Simulation summary

Within RPBE//rev-vdW-DF2, the reaction chd* → cyclo[CH2CHCHCHCHCH]* + H* on Ru(0001) precovered with 1.9 chd per nm² (1.59 nm² cell, chd: 1,3-cyclohexadiene) (remark: any barrier to entering the layer is left out) is found to have a transition-state energy relative to the gas-phase reactant of 0.27 eV.

Within optB88-vdW//rev-vdW-DF2, the reaction SiH3N(CH3)2* → N(CH3)2* + SiH3* on Ni/Si-terminated NiSi(111) precovered with 3.5 N(CH3)2 per nm² (simulation cell of 1.16 nm² in the surface plane) (remark: the same calculation in rev-vdW-DF2 missed its lab check on clean surfaces' barriers; the barrier may be far too high, as the path may not begin at the reactant's lowest pose; the layer rearranges into a higher form than its reference, and a lower one may exist; getting through the layer probably has a higher barrier) is found to have a transition-state energy relative to the gas-phase reactant of 0.47 eV.

Within r²SCAN+rVV10//rev-vdW-DF2, the reaction Rh(hfac)(CO)2* → Rh(CO)2* + hfac* on Rh(111) precovered with 7.6 O per nm² (1.57 nm² cell, hfac: hexafluoroacetylacetonate) (remark: the same calculation in rev-vdW-DF2 missed its lab check on clean surfaces' barriers; the layer has a lower arrangement that the search missed; the barrier may be too high, as the path starts above the reactants' lowest state; the layer rearranges into a higher form than its reference, and a lower one may exist; the search may have missed a lower arrangement of the layer; the slab's lower magnetic state isn't used) is found to have a transition-state energy relative to the gas-phase reactant of 0.04 eV and a transition-state destabilization relative to the clean surface, both energies referenced to the gas (positive = less stable) of 3.41 eV.

the reaction Mo(CH2CHCH2)Cp(CO)2* → Mo(CH2CHCH2)Cp(CO)* + CO* on Mo(321) precovered with 1.8 (Cp) per nm² (simulation cell of 1.67 nm² in the surface plane) was studied in optB88-vdW//rev-vdW-DF2 (remark: the same calculation in rev-vdW-DF2 missed its lab check on clean surfaces' barriers), where its transition-state energy relative to the gas-phase reactant equals -4.33 eV.